Simulation summary

Pb2BiTaO6 in Amm2, #38; PBEsol; mass density 8.986 g/cc; average nearest-neighbor distance 2.068 angstrom; lattice parameter a 8.066 angstrom; unit-cell parameter b 6.330 angstrom; length of lattice vector c 6.517 angstrom; mean bond length between the Bi site and its 6 nearest neighbours 2.318 angstrom
BaLi2SnSe4 in P-42c, #112; PBE; mass density 4.225 g/cc; average nearest-neighbor distance 2.643 angstrom; lattice parameter a 6.982 angstrom; length of lattice vector c 9.446 angstrom
Ni7Al2Sn2 in P-6m2; PBE; mass density 7.766 g/cc; average nearest-neighbor distance 2.425 angstrom; lattice parameter a 4.166 angstrom; length of lattice vector c 9.988 angstrom; mean bond length between the Sn site and its 10 nearest neighbours 2.639 angstrom
NaCl-type MgTe; PBEsol; mass density 4.897 g/cc; average nearest-neighbor distance 2.953 angstrom; lattice parameter a 5.906 angstrom; mean bond length between the Mg site and its 4 nearest neighbours 2.953 angstrom [experimental value: MgTe (wurtzite, P63mc): density 3.85 g/cm³]
Pt7Au in Fm-3m, #225; PBE; mass density 20.50 g/cc; average nearest-neighbor distance 2.818 angstrom; lattice parameter a 7.970 angstrom; mean bond length between the Au site and its 12 nearest neighbours 2.818 angstrom
CdMg5O6 in Cm; PBEsol; mass density 3.639 g/cc; average nearest-neighbor distance 1.988 angstrom; lattice parameter a 11.93 angstrom; unit-cell parameter b 3.324 angstrom; length of lattice vector c 7.802 angstrom; cell angle beta (conventional cell) 103.2 °
A15 Nb3Au; PBEsol; mass density 11.44 g/cc; average nearest-neighbor distance 2.661 angstrom; lattice parameter a 5.169 angstrom; mean bond length between the Au site and its 12 nearest neighbours 2.889 angstrom [experimental value: a = 5.21 Å (A15)]
PdTe2 in Pa-3, #205; PBE; mass density 8.022 g/cc; average nearest-neighbor distance 2.767 angstrom; lattice parameter a 6.690 angstrom; mean bond length between the Te site and its 4 nearest neighbours 2.820 angstrom [experimental value: PdTe2 (CdI2 type, P-3m1): density 8.29 g/cm³ (polycrystal)]
InAlSb2 in P-4m2; PBEsol; mass density 5.024 g/cc; average nearest-neighbor distance 2.717 angstrom; lattice parameter a 4.484 angstrom; length of lattice vector c 6.333 angstrom; d_min(In–any atom) 2.805 angstrom
LaSrAlTiO6 in F-43m, #216; PBEsol; mass density 5.874 g/cc; average nearest-neighbor distance 2.059 angstrom; lattice parameter a 7.659 angstrom; mean bond length between the Sr site and its 12 nearest neighbours 2.708 angstrom
BiAlO2Te in I4mm; LDA; mass density 7.630 g/cc; average nearest-neighbor distance 2.236 angstrom; lattice parameter a 3.707 angstrom; mean bond length between the Al site and its 4 nearest neighbours 1.871 angstrom
Ni3Al7 in Im-3m, #229; LDA; mass density 4.317 g/cc; average nearest-neighbor distance 2.418 angstrom; lattice parameter a 8.250 angstrom; mean bond length between the Ni site and its 9 nearest neighbours 2.428 angstrom